DFT results

r2SCAN run on Ag2Al4BiCuO12 [P-1, no. 2] (remark: the magnetic order is undecided) finished: net magnetic moment μ = 0.10 μ_B/atom
r2SCAN run on Ti2VSnC2Sb [P3m1] finished: net magnetic moment μ = 0.00 μ_B/atom
r²SCANh run on NaO24TcY11Zr3 [P1, no. 1] (remark: the magnetic order is undecided) finished: net magnetic moment μ = 0.12 μ_B/atom
r2SCAN run on Dy3N4Y [P63/mmc, no. 194] (remark: 4f moments left out) finished: net magnetic moment μ = 0.00 μ_B/atom
r2SCAN run on KMg2V4Si8O24 [C2/m] finished: net magnetic moment μ = 0.00 μ_B/atom
r²SCAN+rVV10 run on Ba3GaSb3 [Cmce, no. 64] finished: net magnetic moment μ = 0.00 μ_B/atom
HSE06 run on GdGeLiN4Si [I-4, no. 82] (remark: the magnetic order is undecided) finished: net magnetic moment μ = 0.00 μ_B/atom
r²SCAN+rVV10 run on TiGe2O6 [P42/mnm] finished: net magnetic moment μ = 0.00 μ_B/atom
r²SCAN+rVV10 run on Cs5BiTaO3 [Cmc21] finished: net magnetic moment μ = 0.00 μ_B/atom
r²SCAN+rVV10 run on Ba2Cu2Mn [P3m1, no. 156] (remark: the magnetic order is undecided) finished: net magnetic moment μ = 0.85 μ_B/atom
r²SCAN+U run on Co2Mg7O9 [I4/mmm, no. 139] finished: net magnetic moment μ = 0.00 μ_B/atom
r2SCAN run on MgGaAlSnN4 [I-4] finished: net magnetic moment μ = 0.00 μ_B/atom
r²SCAN+U run on O4WZn2 [C2/c, no. 15] finished: net magnetic moment μ = 0.00 μ_B/atom
r2SCAN run on Cs2F4Mg [I4/mmm, no. 139] finished: net magnetic moment μ = 0.00 μ_B/atom
r2SCAN run on Ca16Hf15TeO48 [P1] finished: net magnetic moment μ = 0.00 μ_B/atom
r²SCANh run on Ca7CuO16Zn8 [P21, no. 4] (remark: the magnetic order is undecided) finished: net magnetic moment μ = 0.03 μ_B/atom
r²SCAN+U+rVV10 run on CrNiO4 [R-3, no. 148] finished: net magnetic moment μ = 0.00 μ_B/atom
r2SCAN run on AlBeCuHgTe4 [I-4, no. 82] finished: net magnetic moment μ = 0.00 μ_B/atom
r2SCAN run on N6NaPSi2Sr2 [P21/c, no. 14] finished: net magnetic moment μ = 0.00 μ_B/atom
r2SCAN run on Ir2TiZn [Fm-3m, no. 225] finished: net magnetic moment μ = 0.00 μ_B/atom
r²SCAN+rVV10 run on Ca4Ge2S3 [P63/mmc] finished: net magnetic moment μ = 0.00 μ_B/atom
r²SCAN+rVV10 run on Rb3LiSi4 [P213] finished: net magnetic moment μ = 0.00 μ_B/atom
HSE06+D3 run on Al2S3 [Cc, no. 9] finished: net magnetic moment μ = 0.00 μ_B/atom
r2SCAN run on Au7Li16Na6 [Fm-3m, no. 225] finished: net magnetic moment μ = 0.00 μ_B/atom